- zinc-blende GaAs in F-43m, Cl interstitial, minimum-energy geometry along the jump path: PBEsol (remark: the same calculation in r2SCAN missed its lab check) defect relaxation volume in charge state -1 at EF = E_VBM 25.0 Å3, relaxation volume ΔV_rel of the -1 charge state, Fermi energy at the conduction band edge 7.9 Å3
- amorphous HfO2 on an amorphous SiO2 substrate, O atom (bonded to 1 H at 0.96 Å and 3 Hf at 2.21 to 2.62 Å; bonded to the added H; 1.7 Å into the amorphous HfO2 from the interface) at an O vacancy with added H (charge +3; 0.9 Å into the amorphous HfO2 from the interface) in a stack: r2SCAN ΔSCF on HSE06 geometries (remark: atoms' shifts narrowly missed their lab check; one small model of the interface; includes a wider rearrangement of the stack; atoms move off their sites; the passivant doesn't stay bonded at the defect) change in the same atom's O 1s binding energy on introducing the defect 1.88 eV
- B4 ZnO, migration of the Be_Zn–Vac_Zn pair, path: the lowest for long-range travel, charge -2: r2SCAN (remark: a rival form or path lies close; not checked against measurements) migration energy Em at ΔV/V0 = -1.5% (hydrostatic) 1.762 eV, migration energy Em at ΔV/V0 = +1.5% (hydrostatic) 1.551 eV, migration energy at -2% biaxial strain in the (001) plane 1.822 eV, migration energy at +2% biaxial strain in the (001) plane 1.433 eV, lowest migration barrier over all orientations with uniaxial stress along [100] giving -1% strain 1.684 eV, lowest migration barrier over all orientations with uniaxial stress along [100] giving +1% strain 1.637 eV
- Ni2Al3 in P-3m1: r2SCAN lattice parameter a 4.005 angstrom, cell length c 4.869 angstrom; vs lab value: a = 4.028, c = 4.891 Å (hexagonal)
- gas-phase abstraction Ni(dmap)_2 + CH3 → Ni(CH3N(CH3)CH2C(CH3)O)(dmap) + CH4, dmap = 1-dimethylamino-2-propoxide, dmap: 1-dimethylamino-2-propoxide: ωB97X-D3(BJ) q_Hirshfeld(Ni) in product 1 -0.02 e, r_C–H (new bond in product 2) 1.10 angstrom, Mayer's bond order for the new carbon-hydrogen bond in the second-listed product 1.00, net charge on C in the second product from Hirshfeld population analysis -0.17 e
- Ti2AlC in P63/mmc, N interstitial, N2 partial pressure of 1 bar, provided no compound precipitates: r2SCAN (remark: not checked against measurements; beyond the dilute limit, so only a formal value) log₁₀ solubility of N (N/host atomic ratio) at 100 °C 14.5, log₁₀ solubility of N (N/host atomic ratio) at 400 °C 5.8, log₁₀ solubility of N (N/host atomic ratio) at 800 °C 1.8
- a-InGaZnO (In:Ga:Zn = 1:1:2), Ga atom (neighbours O at 1.90, 2.00, 2.03, 2.09 and 2.17 Å; H at 1.72 Å; nearest metal In at 2.93 Å; 1.72 Å from the defect) at interstitial H (charge -1; as H on metal; nearest metals Ga at 1.7 Å, Zn at 2.2 Å, In at 2.2 Å, Zn at 2.8 Å and In at 3.1 Å): LAK ΔSCF on r2SCAN geometries (remark: not checked against measurements; a learned potential made the glass; usually not the lowest form at this charge; without the cell's charged background, about 0.2 eV higher per unit of positive charge) Ga 2p core-level shift (CLS) from the mean Ga binding energy in the pristine film -0.03 eV
- the gas-phase dissociation Mg(EtCp)F⁺ → MgF⁺ + EtCp: ωB97M-V//ωB97X-D3(BJ) (remark: not checked against measurements) ΔE_diss(0 K) 2.91 eV
- HfO2 in Pca21, Ti–H complex (Ti_Hf–H_i), charge -2, spin 1/2, about C1 symmetry, nucleus: O with 1 Ti at 2.12 Å and 3 Hf at 2.13 to 2.23 Å, 2.12 Å from the atom with the most spin: r2SCAN on HSE06 geometries (remark: the electron may be partly the host's own) CQ(¹⁷O) -0.95 MHz, N↑ − N↓ in the atom's Voronoi cell 0.014 electrons
- Au in Fm-3m, interstitial H at the 1/2⟨110⟩ edge dislocation, Burgers vector 1/2⟨110⟩, line along ⟨112⟩, glide plane (111), one defect per 10.0 Å of line: r2SCAN on PBEsol geometries (remark: this method missed its lab check in other metals) segregation energy to the dislocation, sign chosen so that positive means attraction 0.16 eV
- gas-phase ligand exchange PtH2(CH3)Cp + SiH4 → PtH3Cp + SiH3CH3: r2SCAN-D4//ωB97X-D3(BJ) (remark: not checked against measurements) ΔH_rxn at 298 K -67.0 kJ/mol
- amorphous In2O3, O atom (bonded to 3 In; 3.67 Å from the defect) at an O vacancy with one H 2.5 Å away (charge -1; as H on metal; the missing O was bonded to 3 In; the metals nearest to the vacant site are In at 1.7 Å, In at 2.0 Å, In at 2.5 Å, In at 3.3 Å and In at 4.0 Å): r2SCAN (remark: not checked against measurements; a learned potential made the glass; it may ionize in a larger cell; metals trap two of the electrons, and in HSE06 such forms are almost never as stable as charge +1; without the cell's charged background, about 0.2 eV higher per unit of positive charge; with the core hole its sign may differ) ΔEB(O 1s, initial state) with respect to the pristine-film O average -0.44 eV, change in the atom's initial-state O 1s binding energy on introducing the defect -0.24 eV
- diamond cubic Si, Ge–Cu complex (Ge_Si–Cu_i), spin-polarized, total moment 0 μB at charge state +1 and 1 μB at charge state 0: HISS (remark: depends on the cell's size) mass-weighted structural difference ΔQ = (Σ mi ΔR_i²)^½ between charge states +1 and 0 0.23 amu^½ Å, ΔR_max between charge states +1 and 0 0.01 angstrom
- homobilayer of antiparallel GaSe-type InTe in the AbbA BaaB configuration, sites labeled bottom to top, uppercase for anions and lowercase for cations: optB86b-vdW (remark: not checked against measurements; sensitive to the choice of valence shells) interlayer spacing d (between the facing atomic planes) 3.290 angstrom
- hexagonal BN, C–C complex (C_N–C_N), at the measured lattice, charge -1, spin 1/2, about C2v symmetry, nucleus: N with 3 B at 1.43 to 1.46 Å, 2.54 Å from the atom with the most spin, mean of 2 alike: DD-PBE0 on HSE06 geometries ¹⁴N isotropic hyperfine coupling constant 0.20 MHz, nitrogen-14 anisotropic hyperfine parameter (A∥ − a)/2 0.83 MHz, e²Qq/h (¹⁴N) -0.50 MHz, N↑ − N↓ in the atom's Voronoi cell 0.016 electrons
- P on the Ru site at the Σ3 (112)[1-10] symmetric tilt grain boundary of CsCl-type RuAl, solute concentration per unit boundary area: 1.15 nm⁻²: PBEsol (remark: not checked against measurements) minimum E_seg with respect to an equivalent bulk RuAl site (negative if bound) -0.97 eV
- C-type (bixbyite) Y2O3(111) without adsorbates, F atom (in C5HF6O2; bonded to C; one of 5 alike) of reacted hexafluoroacetylacetone (enol) (split into C5HF6O2 (on Y) and H (on O)), adsorbed at a surface density of 0.52 × 10¹⁴ per cm²: r2SCAN ΔSCF on r2SCAN+rVV10 geometries (remark: not checked against measurements; other products may be lower) core-level F 1s binding-energy shift (relative to F bonded to C in gaseous Hhfac, a weighted mean over 6 such atoms) -0.33 eV, initial-state part of the F 1s shift (relative to F bonded to C in gaseous Hhfac, a weighted mean over 6 such atoms) 0.52 eV, final-state (screening) part of the F 1s shift (relative to F bonded to C in gaseous Hhfac, a weighted mean over 6 such atoms) -0.85 eV
- SiF(NH2)3 + NH3 → Si(NH2)4 + HF TS (protolysis, gas phase), singlet-state reaction: ωB97X-D3(BJ) H···F separation in the nascent bond 1.37 angstrom, BO_Mayer(H–F) of the forming bond 0.28
- zircon-type ZrSiO4, vacancy–H complex (Vac_O–H_i), charge -3, C1 symmetry, local vibrational mode: the 3rd highest of 3, in a phonon gap: RPBE at r2SCAN's lattice (remark: its lab check passed, but had no case like this; may lie within the host's longitudinal optical band) harm. freq. 700 1/cm
- 4H-SiC (P63mc) doped with 7.6×10²⁰ cm⁻³ V (1.56% of the Si sublattice), neutral dopants periodically arranged on quasi-cubic sites (4 C neighbors, Cs symmetry), undoped lattice constants from r2SCAN, SOC omitted: HSE06 on r2SCAN geometries (remark: not checked against measurements; another form is close in energy, and other methods may prefer it; one dopant per cell can't show mixed charge states) host-band free-carrier count per dopant 0.00
- monoclinic ZrO2 in P21/c, Ca on Zr's site next to a vacancy of O, charge +1, spin 1/2, on the O site with 3 Zr at a mean 2.09 Å, about C1 symmetry: r2SCAN on HSE06 geometries (remark: this charge is never the stable one) total net spin on calcium atoms 0.00 electrons, total net spin on oxygen atoms 1.04 electrons, total net spin on zirconium atoms -0.04 electrons
- short-circuited Ir(111)/Hf0.5Zr0.5O2(111)/Ir(111) capacitor with the film in the ferroelectric Pca2_1 phase, 6 cation planes thick, ordered alloy, fcc Ir strained to fit the film, abrupt single-domain model, polarization counted from cubic fluorite, with 1/2 O removed and 1/2 N added for each outermost cation at its top interface, polarized away from the top interface, at the interface that the polarization points toward: r2SCAN+rVV10 (remark: not checked against measurements) Hf(film)–Ir(electrode) contacts per unit interface area 13.3 per nm², d_min(Hf_film–Ir_electrode) 2.94 angstrom, mean separation of film Hf and electrode Ir atoms in contact across the interface 3.27 angstrom
- Sc(Me-amd)Cp2 adsorbed on Al/Sc-terminated Al3Sc(111) precovered with 2.0 Me-amd per nm², 2.03 nm² cell, Me-amd: N,N'-dimethylacetamidinate: rev-vdW-DF2 d_max(Sc-N) within the adsorbate 2.19 angstrom, d_max(C-N) within the adsorbate 1.44 angstrom, d_max(Sc-C) within the adsorbate 2.60 angstrom, longest C-C bond length in the adsorbate 1.51 angstrom
- amorphous Ga-Zn-O with Ga:Zn = 1:1, Zn atom (bonded to 3 O; to 4 O without the defect; 2.53 Å from the defect) at an O vacancy (charge 0; the missing O was bonded to 2 Ga and 1 Zn; nearest metals Ga at 1.5 Å, Ga at 1.7 Å, Zn at 2.5 Å, Ga at 3.5 Å and Ga at 3.8 Å): r2SCAN (remark: such values missed their lab check; a learned potential made the glass) ⁶⁷Zn quadrupolar coupling constant C_Q 45.1 MHz, quadrupolar asymmetry parameter ηQ 0.28
- HfO2/SiO2 bilayer on (001) silicon, Si atom (bonded to 2 O at 1.59 to 1.60 Å, 1 H at 1.65 Å and 1 Si at 2.30 Å; bonded to the added H; 0.2 Å into the Si from the Si/SiO2 interface at the channel's upper face) at interstitial H (charge +1; 0.9 Å into the Si from the Si/SiO2 interface at the channel's upper face) in a stack: HSE06 ΔSCF (remark: atoms' shifts narrowly missed their lab check; one small model of the interface; the frozen core made Si's shifts 12% too large in test molecules) Si 2p BE shift (zero at the mean line inside defect-free Si) 2.92 eV
- Ni2Si in Pnma, Co2Si structure with b < a < c, sheared on the (010) plane in the [100] direction, remaining stresses relaxed to zero: r2SCAN volume strain εV under 13.1% applied shear strain 0.5 %, volume strain εV under 14% applied shear strain 0.5 %, volume strain εV under 15.8% applied shear strain 0.7 %, volume strain εV under 17.5% applied shear strain 0.8 %
- the reaction 1/2 [RhCl(CO)2]2(g) + 1/10 Si2H6(g) → Rh(s) + 1/5 SiCl2(g) + 2 CO(g) + 3/5 HCl(g): r2SCAN+rVV10//rev-vdW-DF2 (remark: this method missed its lab check, putting depositions too far uphill) reaction free energy at 200 °C with each gas at 1 bar 0.22 eV, reaction free energy at 300 °C with each gas at 1 bar -0.08 eV, reaction free energy at 400 °C with each gas at 1 bar -0.38 eV
- amorphous In-Zn-O with In:Zn = 2:1, O atom (bonded to 1 In and 2 Zn at 1.91 to 2.04 Å), defect-free quenched configuration #5: LAK on r2SCAN geometries (remark: such values missed their lab check; a learned potential made the glass) C_Q (e²qQ/h) of ¹⁷O 5.52 MHz
- slab model of the antipolar orthorhombic Pbca Hf0.5Zr0.5O2 (011) surface (free-standing, 8 cation layers), hkl relative to a 10.0 Å × 5.2 Å × 5.1 Å cell, alternating Hf and Zr cation planes, each surface covered with 3 H2O per 73 Å² cell: r2SCAN+rVV10 (remark: not checked against measurements; sensitive to the arrangement of H) interlayer spacing between cation layers 7 and 8 (numbered from the surface with the higher vacuum level) 1.745 angstrom
- the first intermediate in the aqueous cleavage of the Ge-Ge bond of Ge(GeH3)(OH)F-GeH3 (a cluster model of germanium) by HF2⁻, 3 further explicit waters, etchant at 1 mol/L, associative path; at this point: adduct: B3LYP-D4/C-PCM Ge–Ge distance to the leaving group 2.440 angstrom
- amorphous SiO2 with 4.1 OH per nm², etch step (*O)2SiF2 + HF(g) + NH3(g) → (*O)SiF3 + *OH + NH3(g) (HF breaking the Si-O back bond, with NH3 as the proton's relay; once the site has reacted with 1 HF), at a site where one Si atom starts bonded to F at 1.57, F at 1.58, O at 1.59, O at 1.61 Å, 1.45 nm² cell: r2SCAN+rVV10 (remark: not checked against measurements; a proton is already shared or passed in the adsorbed state; one patch of a glass that a learned potential made; one site of one small amorphous model; the surface is metastable, as it has a lower form) co-adsorption energy of both molecules before reaction (negative if bound) -1.84 eV
- (3 OH + H2O)/GaN(0001) with one adsorbate atop every surface Ga, band of the torsion of OH bonded to Ga (mixed with the Ga-O stretch of OH bonded to Ga; the highest in wavenumber of 4 such; one mode per cell), cell covering 1.0 square nanometres: r2SCAN+rVV10 (remark: the slab has an unscreened polarization field) relative weight of the specified vibration in the band 49 %